Computed values

BiPS$_2$I$_2$ (space group Pm, No. 6) | PBEsol+D3 | formation energy -0.43 eV/atom
Ni$_{10}$SnMn (space group C2/m, No. 12) | MACE-MPA-0 (machine-learned potential) | formation energy -0.07 eV/atom
ZnInAlS4 (space group I-4) | OFR2 | formation energy -0.95 eV/atom
SnCuSbTe (space group R3m, No. 160) | PBEsol | formation energy -0.03 eV/atom
Al$_3$N$_2$As (space group Cm, No. 8) | HSE06 (remark: doubtful: it includes the strain energy of another functional's geometry) | formation energy -0.74 eV/atom
InAl$_2$Ti$_6$N$_3$ (space group C2/m, No. 12) | SevenNet-0 (machine-learned potential) | formation energy -1.21 eV/atom
B2 FeV | MS-B86bl (remark: doubtful) | formation energy -0.17 eV/atom
Sn$_2$Pb$_3$MgSe$_6$ (space group P3m1, No. 156) | PET-OMAD-S (machine-learned potential) | formation energy -0.61 eV/atom
InCu$_2$LaO$_4$ (space group P$\bar{3}$m1, No. 164) | r2SCAN+rVV10 | formation energy -1.83 eV/atom
Ta$_4$NbHf$_3$Ge$_4$ (space group Amm2, No. 38) | HSE06 | formation energy -0.63 eV/atom
SnGe2SiSe8 (space group P-4) | PET-OMat-S (machine-learned potential) | formation energy -0.31 eV/atom
RaAs$_2$O$_6$ (space group P$\bar{3}$1m, No. 162) | PBEsol | formation energy -1.81 eV/atom
LaKCsFrI$_6$ (space group F$\bar{4}$3m, No. 216) | r²SCAN | formation energy -1.89 eV/atom
Sc6WO12 (space group R-3) | HSE06 (remark: doubtful: it includes the strain energy of another functional's geometry) | formation energy -3.43 eV/atom; vs experiment: formation enthalpy = -6577.2 kJ/mol
Sn$_3$Ti$_2$S$_{10}$ (space group P$\bar{3}$m1, No. 164) | r2SCAN+D3(BJ) | formation energy -0.97 eV/atom
Re$_3$TiS$_5$Te$_3$ (space group P3m1, No. 156) | rVV10 | formation energy -0.32 eV/atom